gaseous ICl, name: iodine monochloride by ωB97M-V//ωB97X-D3(BJ) → proportion of I 5p character in the extra electron's orbital in the optimised anion structure 59 %, proportion of Cl 3p character in the extra electron's orbital in the optimised anion structure 37 %, excess-electron orbital RMS radius (optimised anion) 2.1 Å